## TiSn$_{9}$O$_{20}$ (C2/m, #12), electron transport
HSE06 + spin-orbit coupling results
(S²σ/τ)_max at T = 600 K subject to abs(S) ≥ 100 μV/K: 6.0 ×10¹⁰ W/(m K² s)